Calculated properties

Sr3Cr2S6 in R-3c was studied in r2SCAN, where its phonon mean free path at 50% cumulative lattice thermal conductivity at 300 K (BTE, r2SCAN) equals 19.6 nm and its four-phonon scattering rate of heat-carrying phonons normalized to their total rate at 300 K (Boltzmann equation, r2SCAN functional) equals 5.4 %.